Q: What does r2SCAN meta-GGA give for EuV₂Al₂₀ (space group Fd-3m)?
A: The E_f is -0.2 eV/atom.

Q: What does r2SCAN meta-GGA give for Mg2InIrO6 (space group R3)?
A: The average Bader volume of Mg is 4.7 Å³, the average Bader volume of In is 11.8 Å³, the average Bader volume of Ir is 11.5 Å³ and the average Bader volume of O is 12.9 Å³.